Simulation summary

With N12, we obtain for monoclinic C16H24F4CuN2 [C2] a magnetic moment of 0.02 μB/atom.

With HSE06, we obtain for K2MnGeF6 [R-3] (+2% biaxial strain in the (0001) plane) a magnetic moment of 0.50 μB/atom.